Calculated properties

Crystal	Space group	System	Functional	Remark	Result
beta-trisilicon tetranitride	P6_3/m, no. 176	O(N)–Va(N) complex, charge -1, spin 1/2, on the N site with 3 Si at a mean 1.73 Å and the N site with 3 Si at a mean 1.74 Å, about Cs symmetry, nucleus: N with 3 Si at 1.68 to 1.73 Å, 3.23 Å from the atom with the most spin, mean of 2 alike	r²SCAN on HSE06 geometries	-	quadrupole coupling eQVzz/h of ¹⁴N -1.74 MHz; net spin on the atom (in its Voronoi cell) 0.004 electrons
hafnium zirconate	Pc, no. 7	F(O)–N(O) complex, polar orthorhombic phase, Hf and Zr in alternate (001) planes, charge +2, at a 3-fold site of O, C1 symmetry, atom: the defect's N, with 1 O, 2 Zr and 1 Hf as neighbours	r2SCAN	the structure may be metastable in r2SCAN	single-atom (Einstein) wavenumber (stiffest axis, with all other atoms held) 678 cm-1; single-atom (Einstein) wavenumber (middle axis, with all other atoms held) 515 cm-1; single-atom (Einstein) wavenumber (softest axis, with all other atoms held) 426 cm-1
amorphous HfO2 with 6.7×10¹⁴ F atoms/cm²	-	reaction HfH3* + F* + H2(g) → HfH4* + HF(g) at a top Hf atom (originally bonded to 5 F and 1 O), cell area 1.19 nm²	RPBE//r²SCAN+rVV10	not checked against measurements; one patch of a glass that a learned potential made; the surface is metastable, as it has a lower form	reaction energy of the ligand's uptake 1.58 eV
step from cyclo[C(CHCH)CCHCHCHCH]* and O* (initial state) to cyclo[C(CCH)CCHCHCHCH]* and OH* (final state) on the Ru(10-15) facet	-	-	optB88-vdW//rev-vdW-DF2	not checked against measurements	reaction energy (each species adsorbed separately) -0.02 eV
elemental silicon	Fd-3m, no. 227	chlorine interstitial at the 30° Shockley partial, Burgers vector 1/6⟨112⟩, line along ⟨110⟩, glide plane (111), core structure: glide set, with its core atoms paired along the line, one defect per 15.4 Å of line	r2SCAN	not checked against measurements	transition level above the bulk valence band (+1/0, in the bulk) 0.74 eV
reaction AlH(dmap)* → Al(dmap)* + H* on Cu(111)	-	dmap: 1-dimethylamino-2-propoxide	optB88-vdW//rev-vdW-DF2	the same calculation in rev-vdW-DF2 missed its lab check	activation barrier from the adsorbed reactant 0.10 eV
rupture of the Ge–H bond in GeH(GeH3)2-H (a cluster representing germanium) on reaction with OH⁻ in aqueous medium	-	1 further explicit water, etchant at 1 mol/L, direct path with no adduct	ωB97M-V/SMD//B3LYP-D4	this method missed its lab check; with so few waters the separated reactants lie too high, so the etchant seems too reactive	Gibbs energy of the reactant complex relative to the separated reactants (25 °C) 25.4 kJ/mol; Gibbs energy of the intermediate relative to the separated reactants (with the bond broken and a new group on the center, 25 °C) 93.1 kJ/mol; Gibbs energy of the second transition state relative to the separated reactants (H transfer, 25 °C) 99.8 kJ/mol; Gibbs energy of the product complex relative to the separated reactants (25 °C) 21.5 kJ/mol
one Ag atom on free-standing monolayer 1H-MoS2 with O in place of one S of the upper face	-	at the transition state for passing through	r²SCAN+rVV10	-	deformation energy of the sheet 7.43 eV
amorphous InGaZnO4 of low density (5.53 g/cm³)	-	Zn atom (bonded to 4 O; 3.28 Å from the defect) at an O vacancy (charge 0; the missing O was bonded to 1 Ga and 2 Zn; nearest metals Zn at 1.7 Å, Ga at 1.9 Å, Zn at 2.5 Å, Zn at 3.3 Å and Ga at 3.8 Å)	HSE06 on r²SCAN geometries	such values missed their lab check; a learned potential made the glass; it may ionize in a larger cell	quadrupole coupling C_Q of ⁶⁷Zn 30.6 MHz
reaction 1/2 [RhCl(CO)2]2(g) + 1/2 SiH4(g) → Rh(s) + 1/2 SiCl2(g) + 2 CO(g) + H2(g)	-	-	r²SCAN+rVV10//rev-vdW-DF2	this method missed its lab check, putting depositions too far uphill	electronic reaction energy 1.79 eV; reaction free energy with each gas at 1 bar (200 °C) -0.01 eV; reaction free energy with each gas at 1 bar (300 °C) -0.35 eV; reaction free energy with each gas at 1 bar (400 °C) -0.69 eV
a single Cu adatom on two layers of pseudomorphic Ta on W(110)	-	-	transition-state theory on RPBE with r²SCAN+rVV10's prefactor	not checked against measurements; the added element's arrangement is assumed	rate per path of hopping in the easiest direction (25 °C) 4.4e+07 s⁻¹; rate per path of hopping in the easiest direction (100 °C) 3.5e+08 s⁻¹; rate per path of hopping in the easiest direction (250 °C) 3.7e+09 s⁻¹; rate per path of hopping in the easiest direction (400 °C) 1.3e+10 s⁻¹
Ti-substituted Hf0.5Zr0.5O2 (monoclinic, P21/c) with a Ti cation fraction of 6.25%	-	in-plane lattice fixed to the polar phase's (001) plane at -1% biaxial strain, most stable orientation of this phase, one Hf15Zr15Ti2O64 special quasirandom structure	r²SCAN+rVV10	-	mean Born effective charge of Ti 5.15 e; mean Born effective charge of Hf 5.21 e; mean Born effective charge of Zr 5.29 e; mean Born effective charge of O -2.62 e